DFT results

- intermediate that forms as HF cleaves the Hf–O bond of an aqueous Hf(OH)₃-OHf(OH)₃ cluster representing HfO₂, 6 further explicit waters, etchant at 1 mol/L, a path on which the metal first binds the new group; at this point: with the bond whole and a new group other than water on the metal: B3LYP-D4/C-PCM length of the Hf–O bond to the leaving group 2.159 angstrom, Hf-F bond length (entering group) 2.007 angstrom, angle θ between the newly formed bond and the bond to the leaving group (LG) 175 °
- 3rd TS of Hf-O scission in HfO₂ wet etching (etchant H₃PO₄, water solvent, cluster model Hf(OH)₃-OHf(OH)₃), 2 further explicit waters, etchant at 1 mol/L, a path on which the metal first binds the new group; at this point: H transfer: B3LYP-D4/C-PCM length of the Hf–O bond to the leaving group 2.143 angstrom, magnitude of the imaginary vibrational frequency 948 cm⁻¹
- post-reaction complex of the gas-phase protolysis HfH₃(CH₃O) + H₂ → HfH₄ + CH₃OH, total electron spin 0: ωB97X-D3(BJ) hafnium–oxygen distance for the bond that the reaction cleaves 2.30 angstrom, Mayer bond order of the reaction's scissile Hf–O bond 0.29, length of the hydrogen–hydrogen bond that breaks during the reaction 2.39 angstrom, Mayer bond order of the hydrogen–hydrogen bond that breaks during the reaction 0.00, r_Hf–H (bond formed during the reaction) 1.88 angstrom, Hf-H MBO (bond formed on reaction) 0.94
- the transition state in the aqueous cleavage of the Hf-O bond of Hf(OH)F2-OHf(OH)3 (a cluster model of HfO2) by acid hydrolysis with H3O⁺, 3 further explicit waters, etchant at 1 mol/L, hydrolysis; at this point: Hf-O breaks: B3LYP-D4/C-PCM length of the Hf–O bond to the leaving group 3.283 angstrom, magnitude of the imaginary vibrational frequency 84 cm⁻¹
- gas-phase reaction Hf(CH3O)3Cp + SiH(OSiH3)3 → HfH(CH3O)2Cp + Si(OCH3)(OSiH3)3, second reactant: a molecular model of a hydride; surface modeled: silica: ωB97X-D3(BJ) Hf–O bond distance (reacting bond, first reactant) 1.94 angstrom, Hf–O Mayer bond order in the first reactant (reacting bond) 1.02, Hf partial charge in the first reactant (Hirshfeld scheme) 0.73 e, R_Si–H (reacting bond in reactant 2) 1.47 angstrom, Mayer bond index for the Si-H bond that reacts in the second reactant 0.97, reaction-site Si charge in the second reactant from Hirshfeld population analysis 0.56 e
- first transition state in the aqueous cleavage of the Hf-O bond of HfF3-OSi(OH)3 (a cluster model of a silicate of Hf) by H3PO4, 3 further explicit waters, etchant at 1 mol/L, a path on which the metal first binds the new group; at this point: Hf-O forms: B3LYP-D4/C-PCM length of the Hf–O bond to the leaving group 2.033 angstrom, magnitude of the imaginary vibrational frequency 40 cm⁻¹, Hf···O distance for the bond being formed 3.357 angstrom, angle of the bond being formed to the leaving-group bond 72 °